With scalar-relativistic CCSD(T), we obtain for an isolated Br⁰–Re⁰ atom pair (lowest electronic state obtained, classical binary collision, repulsive part of the potential only, energy in the centre-of-mass frame) (remark: not checked against measurements) a momentum-transfer cross section at 100 eV of 4.92 Å², a momentum-transfer cross section at 300 eV of 3.18 Å², a momentum-transfer cross section at 1000 eV of 1.78 Å² and a momentum-transfer cross section at 3000 eV of 0.989 Å². Calculations on the step Si2H6* + F* → SiH3SiH2* + HF* on Mo(110) with a preadsorbed F coverage of 10.7 nm⁻² (slab cell with a surface area of 1.12 nm²) with harmonic transition-state theory on rev-vdW-DF2 (remark: this method missed its lab check on clean surfaces' barriers; an adsorbed state may be short-lived; the layer rearranges into a higher form than its reference, and a lower one may exist; the layer has a lower arrangement that the search missed) yield a log10 k_b (s⁻¹ per site, unit coverages) at 300 °C of -2.3. With LAK on r2SCAN geometries, we obtain for an In atom (bonded to 5 O at 2.09 to 2.15 Å) in amorphous In-Zn oxide (In:Zn = 1:3) (defect-free, quenched sample 4) (remark: such values missed their lab check, which had only other elements; a learned potential made the glass) a ¹¹⁵In NQCC (C_Q) of 129 MHz. With r2SCAN, we obtain for an O atom (bonded to 3 In and 1 Ga; 3.34 Å from the defect) at an O vacancy holding two H (charge +2; as one H on metal and a hydroxyl; the missing O was bonded to 3 In; nearest metals In at 2.0 Å, In at 2.1 Å, In at 2.3 Å, Zn at 3.1 Å and In at 3.2 Å) in amorphous form of InGaZnO4 (remark: not checked against measurements; a learned potential made the glass; without the cell's charged background, about 0.2 eV higher per unit of positive charge; with the core hole its sign may differ) an O 1s binding energy shift without final-state effects, relative to the O average in the defect-free film of 0.73 eV and a change in the atom's initial-state O 1s binding energy on introducing the defect of 0.05 eV. Calculations on the gas-phase ion-pair formation e⁻ + ZnMe(CH2tBu) → ZnMe⁻ + CH2tBu⁺ (rearranged) + e⁻ with ωB97M-V//ωB97X-D3(BJ) (remark: not checked against measurements) yield a thermodynamic threshold energy at 0 K of 8.59 eV. Calculations on the reaction H2* → 2 H* on Ru(0001) precovered with 1.3 dmpd per nm² (1.59 nm² cell, dmpd: 2,4-dimethylpentadienyl) with r2SCAN+rVV10//rev-vdW-DF2 (remark: the same calculation in rev-vdW-DF2 missed its lab check on clean surfaces' barriers; the clean surface's cell may differ in width) yield a transition-state destabilization relative to the clean surface, both energies referenced to the gas (positive = less stable) of 0.06 eV. Calculations on the aqueous cleavage of the Ge-O bond of Ge(OH)3-OGe(OH)3 (a cluster model of GeO2) by H2O2 (keeping its O-O bond) (3 further explicit waters, etchant at 1 mol/L, associative path) with ωB97M-V/C-PCM//B3LYP-D4 (remark: this method missed its lab check) yield a ΔG of the reactant complex vs. separated reactants (25 °C) of 15.6 kJ mol⁻¹, a Gibbs free energy of the first intermediate (adduct) relative to the separated reactants at 25 °C of 47.7 kJ mol⁻¹, a ΔG(IM2) relative to isolated reactants (adduct, T = 25 °C) of 39.8 kJ mol⁻¹, a TS3 free energy vs. free reactants (Ge-O bond rupture, 25 °C) of 35.5 kJ mol⁻¹ and a Gibbs free energy change from the separated reactants to the product complex at 25 °C of 37.2 kJ mol⁻¹. With detailed balance with unit sticking on RPBE//rev-vdW-DF2, we obtain for NiCp(NO) adsorbed on Ni(111) (remark: the same calculation in rev-vdW-DF2 missed its lab check on binding energies) a lg(k_des/s⁻¹) at T = 200 °C of 11.8, a lg(k_des/s⁻¹) at T = 300 °C of 12.7 and a lg(k_des/s⁻¹) at T = 400 °C of 13.3. Calculations on the dissociation of IrOBr3 into IrBr3 and O in the gas phase with r2SCAN-D4//ωB97X-D3(BJ) (remark: not checked against measurements) yield a BDE at 0 K of 4.32 eV. With r2SCAN+rVV10, we obtain for the reaction HfCl4 → HfCl3* + Cl* at a full inhibitor layer of butylphosphonic acid (bound by BuPO3H2 → PC4H10O3* + ½ H2; 5.6 per nm²) on bare TiN(100) surface (in-plane cell area 1.78 nm²) (remark: not checked against measurements; from a constrained structure, not a true saddle; its electronic state is in doubt) an activation energy E_a referenced to the adsorbed state of 7.58 eV. Calculations on an indium substitutional complexed with a gold substitutional in diamond cubic Si (Fd-3m, No. 227) (total spin moment of 2 μB in the 0 charge state and 1 μB in the -1 charge state) with HSE06 (remark: the spin is unsure; such values missed their lab check) yield a reorganisation energy λ for q = 0, starting at the q = -1 equilibrium geometry of 0.13 eV, a S_HR in charge state 0, from the geometry of charge state -1 of 9.4, a 1D effective phonon energy ħΩ, charge 0, 0/-1 CCD of 14 meV, a reorganisation energy λ for q = -1, starting at the q = 0 equilibrium geometry of 0.14 eV, a S_HR in charge state -1, from the geometry of charge state 0 of 9.6 and a 1D effective phonon energy ħΩ, charge -1, 0/-1 CCD of 14 meV. With optB88-vdW//r2SCAN+rVV10, we obtain for the reaction N-H* + Ru(cymene)(chd) → N-Ru(cymene)(chd·H)* (Ru(cymene)(chd) = (1,3-cyclohexadiene)(p-cymene)ruthenium) on a-Si3N4 surface bearing 4.3 NH2 groups and 4.3 NH groups per nm² (in-plane cell area 1.16 nm²) (remark: r2SCAN+rVV10 missed its lab check on barriers; a lower path may exist; crowded by its periodic images; its edge-sharing tetrahedra may be unusually reactive; one patch of a glass that a learned potential made; the slab has a lower form) an activation energy E_a referenced to the adsorbed state of 1.49 eV and a TS energy relative to separated reactants of 0.29 eV. Calculations on the gas-phase ion-pair formation e⁻ + GaH3(OMe2) → GaH2(OMe2)⁺ + H⁻ + e⁻ with B2GP-PLYP-D3(BJ)//ωB97X-D3(BJ) (remark: not checked against measurements) yield a thermodynamic threshold energy at 0 K of 8.33 eV. Calculations on SnNbS2 (P6_3/mmc, No. 194) (at the r2SCAN equilibrium geometry) with r2SCAN+SOC + Boltzmann transport with a constant relaxation time (remark: the same calculation in r2SCAN missed its lab check on Hall coefficients for a constant mean free path; the mean Hall coefficient's sign depends on the scattering that is assumed; so anisotropic that a polycrystal's value can lie far from the mean) yield an ordinary low-field Hall coefficient R_H for B ∥ a at 295 K (negative for electrons) of 2.60 ×10⁻¹⁰ m³/C, an ordinary part of the weak-field Hall coefficient at 295 K for H//c (R_H < 0 if electron-like) of -0.322 ×10⁻¹⁰ m³/C and a direction-averaged ordinary low-field Hall coefficient R_H at 295 K (negative for electrons) of 1.62 ×10⁻¹⁰ m³/C. Calculations on splitting of CHOH* into co-products CH* and OH* on the (111) face of rhodium with rev-vdW-DF2 (remark: not checked against measurements) yield a reaction energy at infinite separation of the adsorbed species of -0.63 eV. With r2SCAN+rVV10, we obtain for the reaction MoCl5 → MoCl4* + Cl* at a full inhibitor layer of 1,2,4-triazole (bound by triazole → C2H3N3*; 2.7 per nm²) on clean (110) surface of tungsten (in-plane cell area 1.48 nm²) (remark: not checked against measurements; an unconfirmed saddle; the inhibitors move aside, over an unknown barrier) a TS energy relative to separated reactants of -3.34 eV and a change in transition-state energy due to the inhibitor (inhibited − uninhibited, most favorable site on each) of 3.41 eV. With harmonic transition-state theory on rev-vdW-DF2, we obtain for the reaction AlF2I* → AlF2* + I* on Al-terminated γ-TiAl(110) (remark: this method missed its lab check on barriers) a log10 k_f(200 °C) in s⁻¹ of 10.2, a log10 k_f(300 °C) in s⁻¹ of 10.7, a log10 k_f(400 °C) in s⁻¹ of 11.0, a log10 k_b (s⁻¹ per site, unit coverages) at 300 °C of 12.2 and a log10 of the reaction probability per gas-surface collision at 300 °C of 0.0. Calculations on vacancy-compensated Ba-doped HfO2 in the antipolar Pbca structure, 6.25% Ba on cation sites, 3.12% V_O on O sites (unstressed, disorder represented by a single Hf30Ba2O62 quasirandom cell) with r2SCAN+rVV10 (remark: not checked against measurements) yield an energy relative to the polar orthorhombic Pca2_1 phase of -27.3 meV per formula unit. Calculations on gaseous HfCl3(NHiPr) with PBE0-D3(BJ) yield a minimum Hf-Cl distance from the central atom to a ligand of 2.321 Å, a longest Hf-Cl bond length, centre to ligand of 2.332 Å, a d_Hf-N (central atom-ligand bond) of 1.968 Å, a q_IAO of the central Hf of 1.28 e and a net Bader charge on the Hf center of 2.43 e. With r2SCAN on r2SCAN+rVV10 geometries, we obtain for a free-standing (001) film of 6 cation layers cut from monoclinic (P21/c) HfO2 (2×1 cell, bare, doped with 2 Y for Hf and 1 O vacancy per 53 Å² cell, dopants in the second cation layer) (remark: the same calculation in r2SCAN+rVV10 missed its lab check; includes a move of the O vacancy to the surface; the doped film is only metastable with the dopants in the middle) an Y segregation energy relative to the slab centre (negative if favourable) of -0.446 eV per Y. Calculations on the hydrogen interstitial complexed with substitutional indium on the gallium site in wurtzite GaN (charge +1, Cs symmetry, local vibrational mode: the highest of 6, mainly a stretch of N-H) with PBEsol at r2SCAN's lattice yield a harmonic vibrational frequency of 3084 cm^-1. Calculations on interstitial Cu in Zr (P63/mmc) with RPBE on r2SCAN geometries (remark: not checked against measurements) yield a dissolution energy of Cu, referenced to bulk Cu of 1.56 eV. Calculations on the reaction HfBr3* + F* + SiBr4(g) → HfBr4* + SiFBr3(g) at a top Hf atom (originally bonded to 6 F) on (100) HfF4 surface (1.52 nm² slab cell) with rev-vdW-DF2//r2SCAN+rVV10 (remark: not checked against measurements; a state may be metastable) yield a ligand uptake energy (negative = exothermic) of 0.27 eV. With HSE06 on r2SCAN geometries, we obtain for an O atom (bonded to 2 Ga and 1 Zn; 2.91 Å from the defect) at an O vacancy holding one H (charge +1; as H on metal; the missing O was bonded to 1 In, 1 Ga and 2 Zn; nearest metals Ga at 1.8 Å, Zn at 1.9 Å, In at 2.4 Å, Zn at 2.6 Å and Ga at 3.6 Å) in amorphous multicomponent oxide with In, Ga and Zn cations in a mole ratio of 1:3:2 (remark: such values missed their lab check; a learned potential made the glass) a ¹⁷O quadrupole coupling C_Q (eQV_zz/h) of 4.90 MHz.